| crystal | space group | method | result |
|---|---|---|---|
| KNa<sub>2</sub>NiO<sub>2</sub> | I4/mmm, #139 | r²SCAN | C11 81.6 GPa; C12 19.1 GPa; C13 33.7 GPa; C33 71.3 GPa; C44 4.3 GPa; C66 13.7 GPa |
| BaNiGe<sub>2</sub> | R-3m, #166 | r²SCAN | C11 134 GPa; C12 53.0 GPa; C13 42.9 GPa; C33 109 GPa; C44 46.4 GPa; C14 24.6 GPa |
| La<sub>2</sub>Sc<sub>2</sub>BiSb | I4mm, #107 | r2SCAN+rVV10 | C11 95.5 GPa; C12 47.7 GPa; C13 42.0 GPa; C33 105 GPa; C44 29.5 GPa; C66 58.4 GPa |
| In<sub>2</sub>V<sub>2</sub>O<sub>7</sub> | Fd-3m, #227 | r2SCAN+U | C11 373 GPa; C12 138 GPa; C44 43.5 GPa |
| UMn<sub>4</sub>P<sub>2</sub> | P4<sub>2</sub>/mnm, #136 | r²SCAN | C11 152 GPa; C12 27.5 GPa; C13 60.2 GPa; C33 192 GPa; C44 75.2 GPa; C66 74.4 GPa |
| V<sub>6</sub>Rh<sub>5</sub>Ir | C2/m, #12 | r²SCAN | C44 131 GPa; C55 96.1 GPa; C66 155 GPa; C15 -28.0 GPa; C25 5.7 GPa; C35 3.8 GPa |
| Ag<sub>2</sub>SnF<sub>6</sub> | P2<sub>1</sub>/c, #14 | r²SCAN | C44 8.0 GPa; C55 7.9 GPa; C66 6.7 GPa; C15 4.8 GPa; C25 3.4 GPa; C35 2.2 GPa |
| C<sub>7</sub>H<sub>8</sub>N<sub>2</sub>O<sub>4</sub>S | P-1, #2 | r2SCAN+rVV10 | C44 4.8 GPa; C55 9.3 GPa; C66 6.8 GPa; C14 -1.5 GPa; C15 -1.6 GPa; C16 -2.2 GPa |
| ZnMoN<sub>2</sub> | P6<sub>3</sub>/mmc, #194 | r²SCAN | C11 535 GPa; C12 202 GPa; C13 129 GPa; C33 502 GPa; C44 67.8 GPa |
| Ca2Cu2Al3 | C2/m | r²SCAN | C44 67.0 GPa; C55 35.6 GPa; C66 35.6 GPa; C15 -2.1 GPa; C25 4.5 GPa; C35 15.6 GPa |
| PuOsB4 | Cmmm | r²SCAN | C44 226 GPa; C55 193 GPa; C66 209 GPa |
| PtTeSe<sub>4</sub> | C2/m, #12 | r2SCAN+rVV10 | C11 35.8 GPa; C12 18.9 GPa; C13 23.0 GPa; C22 118 GPa; C23 25.0 GPa; C33 69.4 GPa |
| Sc<sub>2</sub>Zr<sub>3</sub>Ru<sub>2</sub> | C2/m, #12 | r²SCAN | C11 125 GPa; C12 83.9 GPa; C13 86.9 GPa; C22 128 GPa; C23 84.4 GPa; C33 147 GPa |
| Sr3Pt2O6 | C2/c | r²SCAN | C11 166 GPa; C12 87.8 GPa; C13 88.4 GPa; C22 150 GPa; C23 63.1 GPa; C33 191 GPa |
| SrCuSn<sub>4</sub> | P2<sub>1</sub>/m, #11 | r²SCAN | C11 95.2 GPa; C12 28.9 GPa; C13 38.8 GPa; C22 79.5 GPa; C23 36.9 GPa; C33 62.9 GPa |
| Ag2Sn3Se4 | C2/m | r2SCAN+rVV10 | C46 17.0 GPa |
| Sc5HfPd6 | Immm | r²SCAN | C11 182 GPa; C12 101 GPa; C13 94.6 GPa; C22 167 GPa; C23 102 GPa; C33 174 GPa |
| MgNiRhZn | F-43m | r²SCAN | C11 198 GPa; C12 121 GPa; C44 95.1 GPa |
| fcc Cs | - | r²SCAN | C11 1.9 GPa; C12 1.7 GPa; C44 1.2 GPa |
| YFeC2 | Cc | r²SCAN | C11 271 GPa; C12 107 GPa; C13 79.0 GPa; C22 277 GPa; C23 80.6 GPa; C33 385 GPa |
| YMg<sub>2</sub>Pt<sub>2</sub> | I4/mmm, #139 | r²SCAN | C11 117 GPa; C12 85.0 GPa; C13 82.1 GPa; C33 173 GPa; C44 14.5 GPa; C66 40.1 GPa |
| C7H10O6 | P21 | r2SCAN+rVV10 | C11 17.4 GPa; C12 13.6 GPa; C13 14.4 GPa; C22 28.3 GPa; C23 12.4 GPa; C33 24.8 GPa |
| MgIn | P4/mmm, #123 | r²SCAN | C11 76.7 GPa; C12 33.3 GPa; C13 30.2 GPa; C33 85.1 GPa; C44 13.5 GPa; C66 25.1 GPa |
| Hg<sub>2</sub>OI | C2/c, #15 | r2SCAN+rVV10 | C46 -1.6 GPa |